First-principles data

Formula  Case  Functional  Maximum magnitude of the restoring force acting on the outgoing SiCl3 [eV/Å]  SiCl3 height relative to its initial position at maximum force [Å]  Angle between the SiCl3 velocity and the surface normal at the moment of escape [degrees]  Translational kinetic energy of SiCl3 parallel to the surface at the moment of escape [eV]  KE_rot + KE_vib of SiCl3 as it clears the surface [eV]  Slab KE as the SiCl3 fragment clears the surface [eV]
slab of Si0.5Ge0.5(100)-(2×1) with each dimer atom capped by a single H and HCl subsequently added at an areal density of 2.4 nm⁻²  recoil ejection of SiCl3 from the surface, single trajectory, recoil energy 3.928 eV, whole SiCl3 group kicked along the outward surface normal, 1 Si–Ge bond to the surface, group's Si atom 1.08 Å below the topmost atom, 1.22 nm² cell, 0 K  r²SCAN molecular dynamics  1.88  0.760  31  0.05  0.07  0.48